Simulation summary

A neutral selenium-site vacancy (VSe) in hexagonal K2Mo9Se9 in No. 176 was studied in DFT (r2SCAN), where its change of the net moment by a vacancy equals 0.85 μB. Within DFT (r2SCAN), the cubic BiPtSb(100) surface in No. 198 is found to have a surface energy of 0.69 J/m2. the tetragonal silver indium sulfide(101) surface was studied in r²SCAN+rVV10, where its semilocal electron affinity equals 5.01 eV and its semilocal ionisation energy equals 5.88 eV. triclinic Al7N16NbTi8 in No. 2 was studied in DFT (r2SCAN), where its volume equals 9.1 Å³/atom. Within DFT (r2SCAN), monoclinic Ni8Si2Zn in No. 12 is found to have a volume of 10.8 Å³/atom. cubic BiNd3O6 in No. 206 was studied in DFT (r2SCAN), where its shear modulus equals 48 GPa and its Young's modulus equals 129 GPa. monoclinic C2ILaO6 in No. 15 was studied in r²SCAN+rVV10, where its density equals 4.30 g/cm³, its energy above competing phases equals 38 meV/atom and its cohesive energy equals 5.75 eV/atom. the T1-pentamolybdenum trisilicide(301) surface was studied in DFT (r2SCAN), where its work function equals 4.42 eV. rhombohedral O2ScSn in No. 166 was studied in DFT (r2SCAN), where its surface energy of the lowest termination of the easiest face equals 0.63 J/m² and its work function of the lowest termination of the easiest face equals 3.17 eV. Within DFT (r2SCAN), the rhombohedral Ba8La15O32Sc(11-20) surface in No. 166 is found to have a surface energy of 0.91 J/m2. cubic La3O6Y in No. 206 was studied in DFT (r2SCAN), where its magnetic moment equals 0.00 μB/atom. the orthorhombic GaGeNb(100) surface in No. 43 was studied in DFT (r2SCAN) (remark: on (100), with the saddle 0.14 eV below the gas), where its barrier to splitting gaseous H2 in r2SCAN equals 0 eV. InN (indium nitride) was studied in r²SCAN+rVV10, where its density equals 6.92 g/cm³, its energy above competing phases equals -128 meV/atom and its cohesive energy equals 3.87 eV/atom. As measured, it has a density of 6.88 g/cm³ and a cohesive energy of 3.86 eV per atom (heats of formation). cubic GaN4Sc3 in No. 221 was studied in r²SCAN+rVV10, where its formation energy equals -1.69 eV/atom. t-zirconia was studied in DFT (r2SCAN), where its calculated band gap equals 4.59 eV. Experiment gives it a band gap of 5.8 eV (tetragonal). Within hybrid DFT (HSE06), monoclinic Cu2MgS3SeSi in No. 8 is found to have a magnetic moment of 0.00 μB/atom. La2SiO4Se in Pbcm was studied in DFT (r2SCAN), where its electronic permittivity by r2SCAN equals 4.85. Within DFT (r2SCAN), K4Ge2Si3O12 in R-3c is found to have a depth of the self-trapped hole's level of 2.26 eV and a hole self-trapping energy of 0.791 eV. rhombohedral BaGeF6 (barium hexafluorogermanate) in No. 166 was studied in hybrid DFT (HSE06), where its calculated least direct gap equals 8.56 eV. Within PBE0, monoclinic Ba15F24O4Yb in No. 8 is found to have a density of 4.91 g/cm³ and an energy above competing phases of 46 meV/atom. trigonal Ge2Sb2Se5 in No. 164 was studied in the study of doping limits (r²SCAN+rVV10, against HSE06's band edges), where its n-type doping limit below the conduction-band bottom equals 0.53 eV and its p-type doping limit above the valence-band top equals 0.03 eV. Within r²SCAN+U, the monoclinic KMnO6WY(001) surface in No. 4 is found to have a surface energy of 0.60 J/m2. hexagonal cadmium telluride was studied in DFT (r2SCAN), where its bulk modulus equals 40 GPa. When CdTe (zincblende, F-43m) is measured, the bulk modulus is 42.5 GPa (ultrasonic). tetragonal Ag5Mg2Sn in No. 123 was studied in r²SCAN+rVV10, where its mean surface energy of the equilibrium shape equals 1.035 J/m², its flatness of the equilibrium shape equals 1.09, its elongation of the equilibrium shape equals 1, its sphericity of the equilibrium shape equals 0.94 and its formation energy of a 5 nm particle equals 0.042 eV per atom. Within DFT (r2SCAN), monoclinic CrTe5 in No. 10 is found to have a bulk modulus of 30 GPa. Li2TaNbO6 in R3 was studied in r²SCAN, of the electrons alone, at long wavelengths, where its birefringence equals 0.021 and its refractive index equals 2.189. Sm2RhAl4Ge2 in I4/mmm was studied in DFT (r2SCAN), where its volume equals 19.6 Å³/atom. Within DFT (r2SCAN), tetragonal CPb2Y4 in No. 139 is found to have a bulk modulus of 69 GPa. Within the study of doping limits (r²SCAN, against HSE06's band edges), BaCu2GeS4 in P3121 is found to have a n-type doping limit below the conduction-band bottom of 1.04 eV, a p-type doping limit above the valence-band top of 0.16 eV and a lower doping limit of 0.16 eV. ZrFe4Al8 in I4/mmm was studied in DFT (r2SCAN), where its formation energy equals -0.38 eV/atom. the trigonal Se2TeZn3(01-13) surface in No. 156 was studied in r²SCAN+rVV10, where its surface energy equals 0.54 J/m2. Within DFT (r2SCAN), triclinic Ga16La7O36Ta in No. 1 is found to have a magnetisation of 0.00 T.